PBE0 predicts that InAl2GaBP5 in Cm (remark: doubtful: it includes the strain energy of another functional's geometry) has an energy of mixing from InGa3BP5 and InAl3BP5 in the R3m structure of 2.711 meV/atom.